Computed values

Calculations on Al1 Cu1 Ni1 (space group #99) with SevenNet-0 (machine-learned potential) yield a volume per atom of 12.4 Å3/atom. With r2SCAN+rVV10, we obtain for I4 In1 K2 Na1 (space group #10) a volume per atom of 40.2 Å3/atom. Calculations on Pb5 Sr1 Te6 (space group #12) (+1.5% equibiaxial strain in (010)) with r2SCAN meta-GGA yield a unit-cell parameter a of 8.170 angstrom, a b-axis lattice constant of 13.79 angstrom, a c-axis lattice parameter of 8.166 angstrom, a D_calc of 7.232 g/cm^3, a mean nearest-neighbour distance of 3.272 angstrom and a d_min(Sr–first shell) of 3.329 angstrom. With DFT-LDA, we obtain for Ge1 S2 Se2 Si1 (space group #4) a volume per atom of 23.9 Å3/atom. With DD-RSH-CAM+SOC, we obtain for Ag2 Au1 Rb1 S2 (space group #12) (+0.8% equibiaxial strain in (010)) a computed band-gap energy of 3.27 eV. Calculations on La3 O1 Zn1 (space group #221) with r2SCAN meta-GGA yield a formation energy of -1.35 eV/atom. With HSEsol, we obtain for MgHf3ZrZn (space group I4/mmm) a volume per atom of 20.9 Å3/atom. Calculations on In1 V3 (space group #223) with MS-PBEl yield a volume per atom of 15.3 Å3/atom.